DFT results

Mg2Ca2As2IBr [Pmm2], 1 + 1 superlattice / GGA-PBEsol / mean separation ⟨d⟩ between bromine and its 4 closest neighbors: 2.869 Å